At the binary-encounter-Bethe (BEB) theory on Hartree-Fock orbitals with an ωB97M-V threshold level, gaseous MgCl(OtBu) (name: (tert-butoxo)chloromagnesium) (remark: not checked against measurements) shows a total ionization cross section at an incident electron energy of 10 eV of 0.0996 Å², a total ionization cross section at an incident electron energy of 12 eV of 0.554 Å², a total ionization cross section at an incident electron energy of 15 eV of 2.32 Å², a total ionization cross section at an incident electron energy of 20 eV of 6.44 Å², a total ionization cross section at an incident electron energy of 30 eV of 12.2 Å² and a total ionization cross section at an incident electron energy of 50 eV of 17.0 Å².

According to r2SCAN+rVV10, (2,4-dimethylpentadienyl)(ethylcyclopentadienyl)ruthenium adsorbed on Si0.5Ge0.5(100)-(2×1), with one H on each dimer atom (non-dissociative adsorption, θ = 0.82 nm⁻²) (remark: not checked against measurements; one random arrangement of the alloy) has an Ead (negative values indicate attraction to the surface) of -0.61 eV.

At the r2SCAN level, As on Mo's site at the coherent twin boundary on (112) in Mo (space group Im-3m) (remark: not checked against measurements) shows an E_seg at the site nearest the fault plane, negative for binding of -0.177 eV and a segregation energy at the lowest-energy site near the fault (negative = bound) of -0.387 eV.

According to harmonic transition-state theory on RPBE//rev-vdW-DF2, HI* dissociation to H* and I* on the Cu(111) surface (remark: the path may rise further; only an estimate, as no saddle converged; the reactant is unbound in this method, so this means little) has a log10 of the forward rate constant in s⁻¹ at 200 °C of 12.4, a log10 of the forward rate constant in s⁻¹ at 300 °C of 12.4 and a log10 of the forward rate constant in s⁻¹ at 400 °C of 12.4.

At the ωB97M-V/SMD//B3LYP-D4 with no outer waters level, the aqueous complexation reaction [Y(H2O)8]³⁺ + C5H7O2⁻ = [Y(C5H7O2)(H2O)6]²⁺ + 2 H2O (ligand, in any protonation state: acetylacetonate) (remark: this method missed its lab check; the method's mean absolute error on like measurements is 8.1 log units) shows a log stability constant (log₁₀ K) at 25 °C of 15.2 and a ΔG° of reaction at 25 °C of -86.6 kJ/mol.

At the B3LYP-D4/C-PCM level, the transition state in the aqueous cleavage of the In-O bond of In(OH)2(H2O)-OZn(OH)(H2O)2 (a cluster model of an oxide of In, Ga, Zn or Sn, such as IGZO or ITO) by acid hydrolysis with H3O⁺ (3 further explicit waters, etchant at 1 mol/L, hydrolysis; at this point: In-O breaks) shows a length of the In–O bond to the leaving group of 2.864 angstrom and an imaginary frequency (absolute value) of 112 cm⁻¹.

At the ωB97M-V//ωB97X-D3(BJ) level, the breakup of the free negative ion MoH2F2⁻ into MoHF2 and H⁻ fragments (remark: not checked against measurements; a ground state's spin is unsure) shows an energy change on dissociation at 0 K of 3.23 eV.

According to r2SCAN, cubic RuAl (space group Pm-3m) (uniaxial tension along [111] superimposed on a constant hydrostatic pressure of 4 GPa, other stress components relaxed, stress and strain relative to the hydrostatic state) (remark: not checked against measurements; run without spin, though a magnetic state lies lower at the highest stress; approximate; only a few wavevectors were tested) has a soft-phonon-limited theoretical strength (true stress) of 25.4 GPa and a nominal tensile strain at the onset of instability of 13.7 %.